Computed values

| compound | space group | functional | zero-point renormalization of the band gap at fixed lattice parameters (r2SCAN phonons) [meV] | electron–phonon band gap shift at room temperature from r2SCAN phonons, excluding thermal expansion [meV] |
|---|---|---|---|---|
| In2GaAlP4 | I-42m | r2SCAN's harmonic phonons | -65 | -138 |
| defect chalcopyrite cadmium gallium telluride | #82 | r2SCAN's harmonic phonons | -54 | -181 |